DFT results

Sb substituting for Nb in Hf2Ta3NbN6 (space group P-6m2) (1 in 4) was studied in PET-OMat-S (machine-learned potential), where its substitution energy E_sub equals 5.8 eV. Within PBEsol, the (112̄0) L11 CuNi surface (space group R3̄m, #166) (film thickness 6.2 Å) is found to have an E_surf of 2.4 J/m^2. The (110) surface plane of molybdenum (Mo) (film thickness 13.4 Å) was studied in PBE, where its D(E) averaged from about 0.2 eV below to about 0.2 eV above EF equals 0.835 states/eV per atom. GeSiO4 (space group Cmmm) was studied in r²SCAN, where its mean atomic volume equals 9 Å³/atom. A (0001)-oriented slab of metallic silver (Ag) (with a thickness of about 7 Å) was studied in PBEsol (remark: doubtful), where its D(E) averaged from about 0.2 eV below to about 0.2 eV above EF equals 0.301 states/eV per atom. Within PET-MAD-S 1.6 (machine-learned potential), Si4Ge3C (space group P3m1) is found to have an enthalpy of formation of 0.3 eV atom⁻¹. Al₄CoPt (space group I422, #97) was studied in MACE-MPA-0 (machine-learned potential), where its mean atomic volume equals 15 Å³/atom. Within PBE, magnesium metasilicate (MgSiO₃) (space group C2/m, #12) is found to have a lattice constant a of 12.81 Å, a lattice constant b of 2.919 Å, a c-axis length of 5.635 Å, a D_calc of 3.212 g/cm³, an average nearest-neighbor distance of 1.711 Å and a lattice angle β of the conventional cell of 99.96 deg. Measurements on MgSiO3 (phase not stated) find a density of 3.19 g/cm³ (monoclinic). Within r²SCAN, H₄MnO₂BrCl (space group Cm, #8) (remark: not the ground state; doubtful) is found to have an electron band mass of 1.99 m_0. Within LDA, Cs₄Sb₃As₃ (space group Cm, #8) (remark: doubtful: it includes the strain energy of another functional's geometry) is found to have an enthalpy of formation of -0.4 eV atom⁻¹. Within rev-vdW-DF2, NbTiCN (space group P6̄m2, #187) is found to have a D(E) averaged from about 0.4 eV below to about 0.4 eV above EF of 0.483 states/eV per atom. Within PBEsol, elemental silicon (Si) is found to have a compression modulus of 94 GPa. Measurements on it find a bulk modulus of 99.2 GPa. Within PET-OMat-S (machine-learned potential), Be₄AgLi₃P₄ (space group I4mm, #107) is found to have a modulus of rigidity (Hill average) of 34.24 GPa, a VRH Young's modulus of 88.43 GPa, a highest phonon frequency at q = 0 for the cell used in the calculation of 594.3 cm^-1, an alloy formation enthalpy from the P4/nmm parent compounds LiBeP and AgBeP of -2.146 meV/atom and a VRH Poisson's ratio of 0.291. W₂MoO₉ (space group P3̄m1, #164) was studied in r²SCAN (remark: doubtful: it includes the strain energy of another functional's geometry), where its alloy formation enthalpy from the Pm3̄m parent compounds WO₃ and MoO₃ equals 1.384 meV/atom. Within LDA, the (11-20) surface of GeSnSSe (space group R3m) (8.0 Å film) (remark: doubtful: it includes the strain energy of another functional's geometry) is found to have an E_surf of 0.5 J/m^2. A substitutional Al impurity at the Si site (Al_Si) (next to 1 Pd, 3 Pt and 5 Ti) in PdPtTi₂Si₂ (space group Pmn2₁, #31) (sublattice concentration 1/8) was studied in r²SCAN (remark: doubtful: it includes the strain energy of another functional's geometry), where its substitution energy E_sub equals 0.7 eV.